{"formula": "indium zinc oxide (amorphous, 2 In per 1 Zn)", "case": "In atom (bonded to 5 O; 3.22 Å from the defect) at an O vacancy holding two H (charge +2; as one H on metal and a hydroxyl; the missing O was bonded to 3 In and 1 Zn; nearest metals In at 2.1 Å, In at 2.1 Å, In at 2.6 Å, Zn at 2.9 Å and In at 3.2 Å)", "xc": "r²SCAN", "remark": "such values missed their lab check, which had only other elements; a learned potential made the glass; the sign means little, as η is near 1", "quadrupole coupling C_Q of ¹¹⁵In [MHz]": 157, "field-gradient asymmetry η": 0.95}
{"formula": "amorphous multicomponent oxide with In, Ga and Zn cations in a mole ratio of 5:1:6", "case": "In atom (bonded to 6 O; to 5 O without the defect; 3.72 Å from the defect) at an O vacancy (charge +2; the missing O was bonded to 3 In and 1 Ga; nearest metals In at 2.4 Å, In at 2.5 Å, Ga at 2.6 Å, In at 2.8 Å and Zn at 3.4 Å)", "xc": "LAK on r²SCAN geometries", "remark": "such values missed their lab check, which had only other elements; a learned potential made the glass", "quadrupole coupling C_Q of ¹¹⁵In [MHz]": 257}
{"formula": "a-InGaZnO₄", "case": "In atom (bonded to 6 O; 3.53 Å from the defect) at an O vacancy with one H 3.5 Å away (charge -1; as H on metal; the missing O was bonded to 3 In and 1 Ga; the metals nearest to the vacant site are In at 1.6 Å, In at 1.8 Å, In at 2.2 Å, Zn at 3.5 Å and Ga at 3.6 Å)", "xc": "r²SCAN", "remark": "such values missed their lab check, which had only other elements; a learned potential made the glass; metals trap two of the electrons, and in HSE06 such forms are almost never as stable as charge +1", "quadrupole coupling C_Q of ¹¹⁵In [MHz]": 269, "field-gradient asymmetry η": 0.73}
{"formula": "indium zinc oxide (amorphous, 1 In per 3 Zn)", "case": "In atom (bonded to 5 O; 2.94 Å from the defect) at an O vacancy holding one H (charge -1; as H on metal; the missing O was bonded to 1 In and 3 Zn; nearest metals In at 1.5 Å, Zn at 1.8 Å, Zn at 1.9 Å, Zn at 2.2 Å and In at 3.3 Å)", "xc": "HSE06 on r²SCAN geometries", "remark": "such values missed their lab check, which had only other elements; a learned potential made the glass; it may ionize in a larger cell; metals trap two of the electrons, and in HSE06 such forms are almost never as stable as charge +1", "quadrupole coupling C_Q of ¹¹⁵In [MHz]": -230}
{"formula": "indium gallium oxide (amorphous, 2 In per 1 Ga)", "case": "In atom (bonded to 5 O; 2.92 Å from the defect) at an O vacancy holding one H (charge +1; as H on metal; the missing O was bonded to 1 In and 2 Ga; nearest metals Ga at 1.9 Å, Ga at 2.5 Å, In at 2.6 Å, In at 2.9 Å and Ga at 3.6 Å)", "xc": "LAK on r²SCAN geometries", "remark": "such values missed their lab check, which had only other elements; a learned potential made the glass; the sign means little, as η is near 1", "quadrupole coupling C_Q of ¹¹⁵In [MHz]": 230}
{"formula": "indium gallium oxide (amorphous, 1 In per 2 Ga)", "case": "In atom (bonded to 5 O; to 6 O without the defect; 2.05 Å from the defect) at an O vacancy (charge +2; the missing O was bonded to 1 In and 2 Ga; nearest metals In at 2.1 Å, Ga at 2.2 Å, Ga at 2.4 Å, Ga at 3.0 Å and Ga at 3.7 Å)", "xc": "HSE06 on r²SCAN geometries", "remark": "such values missed their lab check, which had only other elements; a learned potential made the glass; includes a lasting rearrangement of the glass", "quadrupole coupling C_Q of ¹¹⁵In [MHz]": 303}
{"formula": "indium zinc oxide (amorphous, 1 In per 2 Zn)", "case": "In atom (bonded to 4 O; to 5 O without the defect; 2.41 Å from the defect) at an O vacancy holding two H (charge 0; as two H on metals; the missing O was bonded to 2 In and 1 Zn; nearest metals Zn at 1.8 Å, In at 1.9 Å, In at 2.4 Å, In at 3.1 Å and Zn at 3.6 Å)", "xc": "HSE06 on r²SCAN geometries", "remark": "such values missed their lab check, which had only other elements; a learned potential made the glass", "quadrupole coupling C_Q of ¹¹⁵In [MHz]": 201}
{"formula": "a-In₂O₃", "case": "In atom (neighbours O at 2.02, 2.05, 2.06 and 2.10 Å; nearest metal In at 3.20 Å; 2.22 Å from the defect) at an O vacancy (charge +2; the missing O was bonded to 3 In; nearest metals In at 2.2 Å, In at 2.4 Å, In at 2.6 Å, In at 3.0 Å and In at 3.4 Å)", "xc": "HSE06 on r²SCAN geometries", "remark": "such values missed their lab check, which had only other elements; a learned potential made the glass", "quadrupole coupling C_Q of ¹¹⁵In [MHz]": -220, "field-gradient asymmetry η": 0.77}
{"formula": "amorphous multicomponent oxide with In, Ga and Zn cations in a mole ratio of 2:1:1", "case": "In atom (bonded to 5 O; 3.45 Å from the defect) at an O vacancy with one H 2.9 Å away (charge -1; as H on metal; the missing O was bonded to 2 In, 1 Ga and 1 Zn; the metals nearest to the vacant site are Ga at 1.6 Å, In at 1.9 Å, Zn at 2.3 Å, In at 2.3 Å and Zn at 3.0 Å)", "xc": "r²SCAN", "remark": "such values missed their lab check, which had only other elements; a learned potential made the glass; it may ionize in a larger cell; metals trap two of the electrons, and in HSE06 such forms are almost never as stable as charge +1", "quadrupole coupling C_Q of ¹¹⁵In [MHz]": 252, "field-gradient asymmetry η": 0.51}
{"formula": "amorphous multicomponent oxide with In, Ga and Zn cations in a mole ratio of 2:3:1", "case": "In atom (bonded to 5 O; 3.66 Å from the defect) at an O vacancy holding one H (charge +1; as H on metal; the missing O was bonded to 2 In and 2 Ga; nearest metals Ga at 1.9 Å, Ga at 2.4 Å, In at 2.4 Å, In at 2.8 Å and In at 3.4 Å)", "xc": "HSE06 on r²SCAN geometries", "remark": "such values missed their lab check, which had only other elements; a learned potential made the glass", "quadrupole coupling C_Q of ¹¹⁵In [MHz]": 206}
{"formula": "amorphous multicomponent oxide with In, Ga and Zn cations in a mole ratio of 4:1:1", "case": "In atom (bonded to 5 O; 3.71 Å from the defect) at interstitial H (charge -1; as H on metal; nearest metals Zn at 1.7 Å, In at 1.9 Å, In at 3.1 Å, Zn at 3.2 Å and In at 3.2 Å)", "xc": "r²SCAN", "remark": "such values missed their lab check, which had only other elements; a learned potential made the glass; usually not the lowest form at this charge", "quadrupole coupling C_Q of ¹¹⁵In [MHz]": -231, "field-gradient asymmetry η": 0.66}
{"formula": "amorphous multicomponent oxide with In, Ga and Zn cations in a mole ratio of 3:1:1", "case": "In atom (bonded to 6 O; 2.66 Å from the defect) at interstitial H (charge +1; as a hydroxyl; nearest metals In at 2.5 Å, Ga at 2.6 Å, In at 2.7 Å, In at 2.7 Å and In at 2.7 Å)", "xc": "HSE06 on r²SCAN geometries", "remark": "such values missed their lab check, which had only other elements; a learned potential made the glass", "quadrupole coupling C_Q of ¹¹⁵In [MHz]": 164}
{"formula": "amorphous In-Zn oxide (In:Zn = 1:1)", "case": "In atom (neighbours O at 2.13, 2.14, 2.15, 2.15, 2.27 and 2.51 Å; nearest metal In at 3.24 Å; 2.68 Å from the defect) at interstitial H (charge +1; as a hydroxyl; nearest metals In at 2.6 Å, In at 2.7 Å, In at 2.7 Å, In at 2.8 Å and In at 2.9 Å)", "xc": "r²SCAN", "remark": "such values missed their lab check, which had only other elements; a learned potential made the glass", "quadrupole coupling C_Q of ¹¹⁵In [MHz]": 227, "field-gradient asymmetry η": 0.53}
{"formula": "indium zinc oxide (amorphous, 5 In per 1 Zn)", "case": "In atom (bonded to 5 O and 1 H; to 5 O without the defect; 2.18 Å from the defect) at an O vacancy with one H 2.8 Å away (charge -1; as H on metal; the missing O was bonded to 3 In; the metals nearest to the vacant site are In at 1.5 Å, In at 1.9 Å, In at 2.3 Å, In at 2.8 Å and In at 3.4 Å)", "xc": "HSE06 on r²SCAN geometries", "remark": "such values missed their lab check, which had only other elements; a learned potential made the glass; metals trap two of the electrons, and in HSE06 such forms are almost never as stable as charge +1", "quadrupole coupling C_Q of ¹¹⁵In [MHz]": 203}
{"formula": "amorphous multicomponent oxide with In, Ga and Zn cations in a mole ratio of 3:1:2", "case": "In atom (bonded to 6 O; 3.92 Å from the defect) (the higher in coupling of 2 such) at interstitial H (charge -1; as H on metal; nearest metals Zn at 1.7 Å, In at 1.9 Å, In at 2.2 Å, In at 2.8 Å and In at 3.2 Å)", "xc": "LAK on r²SCAN geometries", "remark": "such values missed their lab check, which had only other elements; a learned potential made the glass; usually not the lowest form at this charge", "quadrupole coupling C_Q of ¹¹⁵In [MHz]": 157}
{"formula": "amorphous In-Ga-Zn oxide (In:Ga:Zn = 10:1:1)", "case": "In atom (bonded to 6 O; 3.99 Å from the defect) at interstitial H (charge -1; as H on metal; nearest metals In at 1.9 Å, In at 2.2 Å, Ga at 2.9 Å, Zn at 2.9 Å and In at 3.1 Å)", "xc": "r²SCAN", "remark": "such values missed their lab check, which had only other elements; a learned potential made the glass; usually not the lowest form at this charge", "quadrupole coupling C_Q of ¹¹⁵In [MHz]": -155, "field-gradient asymmetry η": 0.25}